Computed values

formula, system, theory, remark, barrier ΔE‡ to the back reaction [eV]
"bare α-quartz SiO2(0001), closed by siloxane bridges", "reaction BCl3 → BCl2* + Cl* (dissociative adsorption), 1.44 nm² cell", HSE06-D3(BJ)//r2SCAN+rVV10, r2SCAN+rVV10 missed its lab check on barriers; another bond may react more easily; may be largely strain, 0.45